polar orthorhombic (Pca21) HfO<sub>2</sub> with Sr on 3.12% of the cation sites and compensating vacancies on 1.56% of the O sites, biaxially strained (+1%) (111) film, single Hf<sub>31</sub>SrO<sub>63</sub> SQS, coherent polarization reversal through the tetragonal structure
functional: r2SCAN+rVV10
remark: not checked against measurements; the tetragonal structure is distorted
switching barrier: 62.1 meV per formula unit
energy of the reversed state relative to the start, with the dopants left in place: 25.4 meV per formula unit
spontaneous polarization (half the charge switched along c): 47.0 μC/cm²
spontaneous polarization (normal to the film): 27.0 μC/cm²

polar orthorhombic ZrO<sub>2</sub> (space group Pca2₁), (001) film biaxially strained by -2%, P reversal in 32 f.u., lowest path found, path unconstrained
functional: r2SCAN+rVV10
remark: not checked against measurements; the path passes a structure below both polar states
switching barrier: 27.7 meV per formula unit